We ran transition-state theory on rev-vdW-DF2//r²SCAN+rVV10 on the etch step (*Si)2(*SiH)SiF + H2O2(g) → (*Si)2SiF(OH) + *SiH(OH) (H2O2 breaking the Si-Si dimer bond) on silicon (100)-(2×1) with a single hydrogen on each dimer atom (1.18 nm² cell) (remark: r2SCAN+rVV10 missed its lab check on barriers; a higher saddle may lie on the way; a lower path may exist; a structure isn't fully relaxed; other bonds change too) and found that its log10 of the rate in s⁻¹ at which a free site reacts over the barrier with the gas at 1 Torr, 25 °C is -9.0, its log10 of the rate in s⁻¹ at which a free site reacts over the barrier with the gas at 1 Torr, 250 °C is -4.3 and its log10 of the rate in s⁻¹ at which a free site reacts over the barrier with the gas at 1 Torr, 600 °C is -1.6.